Simulation summary

compound, symmetry, case, method, remark, result
BeCdSe2, No. 122, -, PET-MAD-S 1.6 (machine-learned potential), -, c44 40.65 GPa; ν_VRH 0.286; polycrystalline longitudinal sound velocity 4.399 km s⁻¹; v_t (polycrystal) 2.410 km s⁻¹; θ_D from the mean sound velocity 284.9 K
FeNiCu2, P4mm, -, PET-OMat-S (machine-learned potential), -, c44 94.65 GPa; ν_VRH 0.319; polycrystalline longitudinal sound velocity 5.176 km s⁻¹; v_t (polycrystal) 2.670 km s⁻¹; θ_D from the mean sound velocity 394.3 K
Ag2Cu2S4Ti, No. 121, -, PET-OMat-S (machine-learned potential), -, c44 20.81 GPa; ν_VRH 0.319; polycrystalline longitudinal sound velocity 4.404 km s⁻¹; v_t (polycrystal) 2.270 km s⁻¹; θ_D from the mean sound velocity 278.0 K
Ga3NbSc4, No. 139, -, MACE-MPA-0 (machine-learned potential), -, c44 66.03 GPa; ν_VRH 0.288; polycrystalline longitudinal sound velocity 5.213 km s⁻¹; v_t (polycrystal) 2.845 km s⁻¹; θ_D from the mean sound velocity 353.1 K
CrNi9Rh2, No. 123, -, DFT (LDA), doubtful, "c44 153.8 GPa; magnetocrystalline anisotropy energy (MAE, easy axis positive) 0.010 meV atom⁻¹; magnetocrystalline anisotropy energy density (positive for an easy axis) 0.156 MJ/m³; local orbital moment on the most magnetic species 0.005 μB; ν_VRH 0.314; polycrystalline longitudinal sound velocity 6.396 km s⁻¹"
In3Te2, R-3m, -, PET-MAD-S 1.6 (machine-learned potential), -, c44 19.42 GPa; ν_VRH 0.273; polycrystalline longitudinal sound velocity 2.856 km s⁻¹; v_t (polycrystal) 1.596 km s⁻¹; θ_D from the mean sound velocity 168.9 K
CoNb2Os3, No. 166, -, MACE-MPA-0 (machine-learned potential), -, c44 67.06 GPa; ν_VRH 0.371; polycrystalline longitudinal sound velocity 5.187 km s⁻¹; v_t (polycrystal) 2.351 km s⁻¹; θ_D from the mean sound velocity 318.7 K
Al2Bi2Ca, No. 194, constrained to the CaIn2Bi2 lattice, MACE-MPA-0 (machine-learned potential), -, c44 12.00 GPa; ν_VRH 0.238; polycrystalline longitudinal sound velocity 2.781 km s⁻¹; v_t (polycrystal) 1.630 km s⁻¹; θ_D from the mean sound velocity 163.9 K
ZnSc2GeN4, I-42m, -, PET-OMat-S (machine-learned potential), -, c44 60.57 GPa; ν_VRH 0.330; polycrystalline longitudinal sound velocity 6.870 km s⁻¹; v_t (polycrystal) 3.457 km s⁻¹; θ_D from the mean sound velocity 487.7 K
PRhY, No. 109, -, PET-OMat-S (machine-learned potential), -, c44 36.34 GPa; ν_VRH 0.383; polycrystalline longitudinal sound velocity 5.259 km s⁻¹; v_t (polycrystal) 2.292 km s⁻¹; θ_D from the mean sound velocity 290.0 K
C2Hf3NbSi2, No. 156, -, PET-OMat-S (machine-learned potential), -, c44 131.6 GPa; ν_VRH 0.252; polycrystalline longitudinal sound velocity 5.620 km s⁻¹; v_t (polycrystal) 3.237 km s⁻¹; θ_D from the mean sound velocity 432.0 K
Cu3Na2P2Rb, No. 166, -, PET-OMAD-S (machine-learned potential), -, c44 34.03 GPa; ν_VRH 0.234; polycrystalline longitudinal sound velocity 4.111 km s⁻¹; v_t (polycrystal) 2.422 km s⁻¹; θ_D from the mean sound velocity 295.9 K
Nb2V3Mo2, R-3m, -, MACE-MPA-0 (machine-learned potential), -, c44 71.00 GPa; ν_VRH 0.397; polycrystalline longitudinal sound velocity 5.947 km s⁻¹; v_t (polycrystal) 2.461 km s⁻¹; θ_D from the mean sound velocity 332.6 K
AlGaMg6, No. 123, -, DFT (LDA), "doubtful: the k-mesh, or the interpolation on it, may be too coarse", c44 34.18 GPa
GaInY, No. 189, -, PET-MAD-S 1.6 (machine-learned potential), -, c44 33.05 GPa; ν_VRH 0.301; polycrystalline longitudinal sound velocity 3.844 km s⁻¹; v_t (polycrystal) 2.050 km s⁻¹; θ_D from the mean sound velocity 240.2 K
CdKN3O6, No. 146, -, SevenNet-l3i5 (machine-learned potential), -, c44 15.84 GPa; ν_VRH 0.353; polycrystalline longitudinal sound velocity 3.600 km s⁻¹; v_t (polycrystal) 1.717 km s⁻¹; θ_D from the mean sound velocity 234.7 K